the titanium nickel silicide TiNi₂Si₆ in P3̄m1 was studied in PET-OMat-S (machine-learned potential), where its atomic volume equals 14.4 Å³/atom. Within LDA, Al₃InAs₂P₂ in Pm (remark: doubtful: it includes the strain energy of another functional's geometry) is found to have a ΔE_f of -0.44 eV per atom. Within PBEsol, Ca4RhAl3 in Pmm2 is found to have an atomic volume of 25.8 Å³/atom. the thallium manganese fluoride Tl₂MnF₄ in I4/mmm was studied in PBEsol, where its atomic volume equals 17.3 Å³/atom. Al₅In₂P₃As₄ in R3m (at 3 GPa) was studied in HLE17, where its calculated smallest valence-to-conduction band gap at the same k-point equals 1.545 eV. intermetallic Hf₃RhMn₂Al₃ in P6̄2m was studied in MACE-MPA-0 (machine-learned potential) (remark: doubtful: it relaxed to a cell whose proportions differ from the given one's by over 8%), where its lowest optical phonon frequency at Γ (imaginary shown as negative) equals 74.12 cm-1. Mn2RuGa in P4/mmm was studied in MACE-MPA-0 (machine-learned potential) (remark: doubtful: it relaxed to a cell whose proportions differ from the given one's by over 8%), where its atomic volume equals 13.7 Å³/atom. Within LDA, In₄NP₂As in Pmm2 is found to have an atomic volume of 22.9 Å³/atom. Within LDA+SOC, the lithium thorium arsenide Li₂ThAs₂ in P3̄m1 is found to have an atomic volume of 21.2 Å³/atom. Within mBEEF, NiMgAs in F-43m is found to have a density of states within about 0.2 eV of the Fermi energy of 0.501 states/eV per atom and a ⟨v_F⟩ of 6.045 10⁵ m/s. Within r2SCANh, SnZrS₂Se₂ in Cm is found to have a calculated smallest valence-to-conduction band gap at the same k-point of 0.738 eV. Within r²SCAN, MnSn₂Se₃S₃ in Cm (+1.5% biaxial strain in the (001) plane) is found to have a maximum local spin moment of 3.392 μ_B.